DFT results

compound; space group; system; functional; Ir Mössbauer shift δ (w.r.t. Ir metal) [mm/s]
IrGe13Si17P; Pm; 193Ir Mössbauer spectrum; r²SCAN; 1.17
CaIr2Al2; P4/mbm; 193Ir Mössbauer spectrum; r²SCAN; 0.33